DFT results

Within r²SCAN, KTaB$_2$O$_6$ [#31] (remark: has imaginary modes) is found to have a max. polar LO freq. of 1536 cm⁻¹.